Simulation summary

formula	symmetry	case	method	remark	result
BaCoS2O8	R-3	-	MACE-MPA-0 (machine-learned potential)	without LO-TO splitting	top zone-centre optical mode 1077 cm⁻¹
Cd6Hg2Se5Te3	P3m1	-	Stillinger-Weber (force field)	-	mean atomic volume 30.0 Å³/atom
PbGe14Si	P3m1	under 3 GPa	OFR2	-	computed energy band gap 0.00 eV
ErScP2O8	I-4m2	-	DFT (PBEsol)	-	largest atomic spin magnetic moment 2.874 μ_B